Simulation summary

Crystal & Symmetry & System & Method & Remark & Result \\
\hline
ordered Pd$_{2}$NiSi$_{3.5}$Ge$_{0.5}$ & Cm & - & r²SCAN & doubtful: the cells may differ in a second way, such as a distortion that only some of them made, so their differences needn't come from the stated change & energy of mixing from Pd2NiGe4 and Pd2NiSi4 in the R-3m structure 3.326 meV/atom \\
inverse perovskite GeOSr$_{3}$ & Pnma & (001) slab, 14.1 Å thick film & HSE06 & doubtful: the cell's symmetry or starting geometry may have kept it from a lower structure & computed band gap 0.30 eV \\